{"compound": "triclinic C6F8O4", "space_group": "P-1", "system": "uniaxial strain ∥ [100]: +3%", "method": "r2SCAN+D3(BJ)", "remark": "doubtful", "mean electron mass [m_e]": 6.20}
{"compound": "InAlPAs", "space_group": "Pmm2", "system": "at 1.5 GPa", "method": "AM05", "mean electron mass [m_e]": 0.30}
{"compound": "trigonal Nb2Na2Se3S", "space_group": "P3m1", "method": "WC", "mean electron mass [m_e]": 0.52}
{"compound": "wurtzite zinc telluride", "space_group": "P63mc", "system": "+1.5% biaxial strain parallel to (11-20)", "method": "TASK", "mean electron mass [m_e]": 0.15, "experiment": "unstrained ZnTe (cubic (Td), F-43m): electron mass 0.12 m_e (single crystal)"}